First-principles data

Sb on the Si site at the (101) twin boundary in MnP-type NiSi (solute on the Si site 1.8 Å away from the interface plane, boundary area of 1.01 nm² per solute atom) was studied in r²SCAN (remark: not checked against measurements; may depend strongly on the coverage), where its ΔE_seg from a substitutional site in bulk NiSi (negative = attractive) equals -0.37 eV.